Simulation summary

| compound | system | functional | remark | thermochemical onset at 0 K [eV] |
|---|---|---|---|---|
| electron-attachment-induced fragmentation of vapor-phase WCl(NH2) into W(NH2)⁻ and neutral Cl | - | CCSD(T)//ωB97X-D3(BJ) | not checked against measurements; a ground state's spin is unsure | 3.92 |
| reaction BClBr2(g) + e⁻ → BBr2⁺(g) + Cl(g) + 2e⁻ | - | B2GP-PLYP-D3(BJ)//ωB97X-D3(BJ) | not checked against measurements | 12.03 |
| gas-phase dissociative ionization e⁻ + MgH(NEtMe) → Mg(NEtMe)⁺ (rearranged) + H + 2 e⁻ | - | r2SCAN-D4//ωB97X-D3(BJ) | not checked against measurements | 9.53 |
| the gas-phase dissociative ionization e⁻ + SO2 → SO + O⁺ + 2 e⁻ | - | B2GP-PLYP-D3(BJ)//ωB97X-D3(BJ) | not checked against measurements | 19.02 |
| gas-phase dissociative ionization e⁻ + CoH(chd) → CoH + chd⁺ + 2 e⁻ | chd: 1,3-cyclohexadiene | r2SCAN-D4//ωB97X-D3(BJ) | not checked against measurements | 9.79 |
| the gas-phase dissociative ionization e⁻ + TaCl3(OH) → TaCl3⁺ + OH + 2 e⁻ | - | ωB97M-V//ωB97X-D3(BJ) | not checked against measurements | 12.50 |
| gas-phase ion-pair formation e⁻ + (SiMeCl2)2 → CH3SiCl2SiCl2CH2⁺ (rearranged) + H⁻ + e⁻ | parent molecule: 1,1,2,2-tetrachloro-1,2-dimethyldisilane | B2GP-PLYP-D3(BJ)//ωB97X-D3(BJ) | not checked against measurements | 9.54 |
| NCO⁻ + Zn DEA channel of gaseous Zn(NCO) | - | ωB97M-V//ωB97X-D3(BJ) | not checked against measurements | -1.60 |
| neutral loss of OH on electron ionization of gaseous TaCl4(OH) (products: TaCl4⁺ + OH + 2 e⁻) | - | ωB97M-V//ωB97X-D3(BJ) | not checked against measurements | 11.54 |
| gas-phase ion-pair formation e⁻ + Ru(EtCp)(CO) → Ru(EtCp)⁻ + CO⁺ + e⁻ | - | r2SCAN-D4//ωB97X-D3(BJ) | not checked against measurements; a ground state's spin is unsure | 16.02 |
| electron-induced loss of a singly charged bromine cation from gas-phase HfCl2Br leaving neutral HfCl2 and 2 free electrons | - | B2GP-PLYP-D3(BJ)//ωB97X-D3(BJ) | not checked against measurements; spin-contaminated | 16.24 |
| gas-phase ion-pair formation e⁻ + CH2=C=O → CO⁺ + CH2⁻ + e⁻ | parent molecule: ketene | ωB97M-V//ωB97X-D3(BJ) | not checked against measurements | 16.97 |
| the gas-phase dissociative electron attachment e⁻ + AlCl2(NCO) → AlCl2⁻ + NCO | - | r2SCAN-D4//ωB97X-D3(BJ) | not checked against measurements | 2.90 |
| electron-induced loss of a singly charged hydrogen cation from gas-phase AsHF2 leaving neutral AsF2 and 2 free electrons | - | r2SCAN-D4//ωB97X-D3(BJ) | not checked against measurements | 16.37 |
| gas-phase negative ion formation via e⁻ + GeH(OH) → Ge(OH) + H⁻ | - | CCSD(T)//ωB97X-D3(BJ) | not checked against measurements | 2.16 |
| gas-phase ion-pair formation e⁻ + B(vinyl)Cl2 → BCl2⁺ + C2H3⁻ + e⁻ | - | CCSD(T)//ωB97X-D3(BJ) | not checked against measurements | 11.64 |
| CO2⁻ formation from gaseous OAc by electron-induced dipolar dissociation with loss of CH3⁺ | parent molecule: the neutral radical of the acetato ligand | PBE0-D3(BJ)//ωB97X-D3(BJ) | not checked against measurements | 10.01 |
| the gas-phase dissociative electron attachment e⁻ + AsH2(iPr) → AsH(iPr) + H⁻ | - | r2SCAN-D4//ωB97X-D3(BJ) | not checked against measurements | 2.34 |
| gas-phase dissociative ionization e⁻ + GeCl(OMe) → GeCl⁺ + OCH3 + 2 e⁻ | - | r2SCAN-D4//ωB97X-D3(BJ) | not checked against measurements | 11.25 |
| the gas-phase dissociative electron attachment e⁻ + C2F5I → CF2ICF2⁻ (as loosely held pieces) + F | parent molecule: pentafluoroiodoethane | ωB97M-V//ωB97X-D3(BJ) | not checked against measurements | 2.10 |
| gas-phase dissociative ionization e⁻ + GeH2(vinyl) → GeH(vinyl) + H⁺ + 2 e⁻ | - | r2SCAN-D4//ωB97X-D3(BJ) | not checked against measurements | 16.09 |
| gas-phase ion-pair formation e⁻ + SiHMe(OEt) → SiMe(OEt)⁺ + H⁻ + e⁻ | - | PBE0-D3(BJ)//ωB97X-D3(BJ) | not checked against measurements | 9.41 |
| the gas-phase dissociative electron attachment e⁻ + MoHF3 → MoF3 + H⁻ | - | PBE0-D3(BJ)//ωB97X-D3(BJ) | not checked against measurements | 1.78 |
| gas-phase dissociative ionization e⁻ + SiMe2Et → SiMeEt⁺ + CH3 + 2 e⁻ | - | ωB97M-V//ωB97X-D3(BJ) | not checked against measurements | 10.20 |